{"compound": "3R-niobium disulfide", "system": "isolated sheet, 3 layers", "method": "optB88-vdW", "vacuum work function [eV]": 6.33}
{"compound": "(0001)-oriented YGa3 surface", "space_group": "P6_3/mmc, no. 194", "system": "4.5 Å film", "method": "PBE", "vacuum work function [eV]": 3.66}
{"compound": "(111)-oriented L12 AlFe3 surface", "system": "10.4 Å film", "method": "PBE", "vacuum work function [eV]": 4.80}
{"compound": "NiCu", "space_group": "C2/m", "system": "(100) surface, 16.2 Å film", "method": "revPBE", "vacuum work function [eV]": 4.86}
{"compound": "(100)-oriented AgCuAl2 surface", "space_group": "Imm2, no. 44", "system": "7.3 Å film", "method": "PBE", "vacuum work function [eV]": 4.21}
{"compound": "(11-20)-oriented TaNbN surface", "space_group": "P3m1, no. 156", "system": "7.7 Å film", "method": "r²SCAN+SOC", "vacuum work function [eV]": 3.62}
{"compound": "(101)-oriented AuTl2 surface", "space_group": "I4/mcm, no. 140", "system": "8.9 Å film", "method": "r²SCAN", "vacuum work function [eV]": 3.71}
{"compound": "(010)-oriented Bi4PO4Cl surface", "space_group": "C2/m, no. 12", "system": "5.7 Å film", "method": "PBEsol", "remark": "doubtful", "vacuum work function [eV]": 3.66}
{"compound": "vanadium (V)", "space_group": "Im-3m, no. 229", "system": "(110) facet, 10.5 Å film", "method": "PBEsol", "vacuum work function [eV]": 4.87, "lab value": "V (bcc, Im-3m): work function = 4.09 eV (thermal work function)"}
{"compound": "Ta2RuCo", "space_group": "P4/mmm", "system": "(110) surface, 8.5 Å film", "method": "PBEsol", "vacuum work function [eV]": 4.51}
{"compound": "(110)-oriented VNbN2 surface", "space_group": "Cmc2_1, no. 36", "system": "11.8 Å film", "method": "PBEsol", "vacuum work function [eV]": 2.94}
{"compound": "(10-10)-oriented Al2Cu surface", "space_group": "P-3m1, no. 164", "system": "7.5 Å film", "method": "PBEsol", "vacuum work function [eV]": 4.05}
{"compound": "(11-20)-oriented CoCu surface", "space_group": "P-6m2, no. 187", "system": "7.4 Å film", "method": "PW91", "vacuum work function [eV]": 4.46}
{"compound": "W2Mo5", "system": "(001) slab, about 10 Å thick ({411} on the underlying cubic axes), with Nb for the outermost Mo", "method": "PBE", "vacuum work function [eV]": 3.42}
{"compound": "(11-20)-oriented HfTaC2 surface", "space_group": "R-3m, no. 166", "system": "6.4 Å film", "method": "PBE", "vacuum work function [eV]": 3.46}
{"compound": "palladium silicide (Pd2Si)", "space_group": "P-62m, no. 189", "system": "(10-10) facet, 5.6 Å film", "method": "PBEsol", "vacuum work function [eV]": 4.76, "lab value": "Pd2Si (P-62m): work function = 5.1 eV"}
{"compound": "nickel germanide (NiGe)", "system": "(010) slab, about 10 Å thick, with Pd for the outermost Ni", "method": "PBE", "vacuum work function [eV]": 4.64}
{"compound": "niobium nitride (NbN)", "system": "(11-20) slab, about 8 Å thick", "method": "PBE", "vacuum work function [eV]": 3.91}
{"compound": "(010)-oriented TiPtNiAl3 surface", "space_group": "Amm2, no. 38", "system": "3.9 Å film", "method": "PBEsol", "vacuum work function [eV]": 4.29}
{"compound": "(110)-oriented TiTaSi4 surface", "space_group": "F222, no. 22", "system": "4.2 Å film", "method": "PBE", "vacuum work function [eV]": 4.08}
{"compound": "(001)-oriented GaAl2 surface", "space_group": "I4/mmm, no. 139", "system": "5.9 Å film", "method": "LDA", "vacuum work function [eV]": 4.28}
{"compound": "MoSSe", "space_group": "P6_3mc, no. 186", "system": "isolated sheet, 4 layers", "method": "PBE+D3(BJ)", "remark": "doubtful", "vacuum work function [eV]": 3.59}
{"compound": "(100)-oriented ordered Sc0.8Al0.2N surface", "space_group": "C2/m, no. 12", "system": "4.5 Å film", "method": "r²SCAN", "vacuum work function [eV]": 3.57}
{"compound": "(110)-oriented Zr2CN surface", "space_group": "P4/mmm, no. 123", "system": "9.3 Å film", "method": "PBE", "vacuum work function [eV]": 2.84}
{"compound": "NbSSe", "space_group": "P6_3mc, no. 186", "system": "isolated sheet, 1 layer", "method": "PBE", "remark": "doubtful", "vacuum work function [eV]": 5.59}
{"compound": "WReS3Te", "space_group": "P2_1/m, no. 11", "system": "isolated sheet, 3 layers", "method": "LDA", "remark": "doubtful", "vacuum work function [eV]": 4.89}
{"compound": "(311)-oriented fcc nickel surface", "system": "9.5 Å film", "method": "PBE", "vacuum work function [eV]": 4.67, "lab value": "Ni (Fm-3m): work function = 5.04 eV"}
{"compound": "Pt2GeSi", "space_group": "P21/m", "system": "(010) surface, 3.6 Å film", "method": "optB88-vdW", "vacuum work function [eV]": 5.03}
{"compound": "(0001)-oriented ScZn3 surface", "space_group": "P6_3/mmc, no. 194", "system": "8.6 Å film", "method": "PBEsol", "vacuum work function [eV]": 3.99}
{"compound": "NbSeTe", "space_group": "P-3m1, no. 164", "system": "isolated sheet, 3 layers", "method": "PBE+rVV10L", "remark": "doubtful", "vacuum work function [eV]": 5.35}
{"compound": "(0001)-oriented LuAl3 surface", "space_group": "P6_3/mmc, no. 194", "system": "9.2 Å film", "method": "r²SCAN", "vacuum work function [eV]": 4.04}
{"compound": "(10-10)-oriented ordered In0.5Al0.5As surface", "space_group": "P-3m1, no. 164", "system": "13.3 Å film", "method": "r²SCAN+D4", "vacuum work function [eV]": 5.25}